First-principles data

m-hafnium oxide, defect pair of a Ti dopant on a Hf site and the O vacancy (Ti$_{\mathrm{Hf}}$–V$_{\mathrm{O}}$), O site, CN = 3 (Hf), d$_{avg}$ = 2.08 Å, M = 2 μB (q = 0), 1 μB (q = -1), metastable at q = -1 / HISS / generalized coordinate change ΔQ, charge states 0/-1: 3.24 amu^½ Å / ΔR$_{max}$ between charge states 0 and -1: 0.18 Å
α-Al2O3 (R-3c), Be on Al's site, net spin 1 μB at charge 0 and 0 μB at charge -1 / HISS / generalized coordinate change ΔQ, charge states 0/-1: 1.62 amu^½ Å / ΔR$_{max}$ between charge states 0 and -1: 0.16 Å
diamond cubic silicon (Fd$\bar{3}$m), defect pair of a substitutional As dopant and an interstitial N atom (As$_{\mathrm{Si}}$–N$_{\mathrm{i}}$), M$_{tot}$ = 0 μ_B at q = +2, M$_{tot}$ = 1 μ_B at q = +1 / DD-r²SCAN (remark: one charge is never the lowest (negative U); the pair isn't bound at some charges) / generalized coordinate change ΔQ, charge states +2/+1: 1.41 amu^½ Å / ΔR$_{max}$ between charge states +2 and +1: 0.23 Å
wurtzite GaN (P63mc), Sn on Ga's site next to interstitial H, net spin 1 μB at charge +1 and 0 μB at charge 0, in a metastable form at charge +1 / HSE06 (remark: one charge is never the lowest (negative U)) / generalized coordinate change ΔQ, charge states +1/0: 1.96 amu^½ Å / ΔR$_{max}$ between charge states +1 and 0: 0.28 Å
4H-silicon carbide, defect pair of a Cl dopant on a C site and an interstitial F atom (Cl$_{\mathrm{C}}$–F$_{\mathrm{i}}$), at the h site of C, total magnetic moment 1 μ_B for q = +1 and 0 μ_B for q = 0 / HSE06 / generalized coordinate change ΔQ, charge states +1/0: 0.92 amu^½ Å / ΔR$_{max}$ between charge states +1 and 0: 0.12 Å